HgV in Pm-3m; PBEsol (remark: not the ground state); electronic DOS in a window of about ±0.2 eV centered on the Fermi energy: 1.508 states/eV per atom; Fermi-surface average of v_F: 2.645 10⁵ m/s; spin polarization near E_F: 13.81 %; highest spin magnetic moment among all atomic sites: 1.731 μ_B; energy relative to the P21/m phase: 200.3 meV per atom
Al6Cu in C2/m, at a pressure of 10 GPa; LDA (VWN); electronic DOS in a window of about ±0.2 eV centered on the Fermi energy: 0.319 states/eV per atom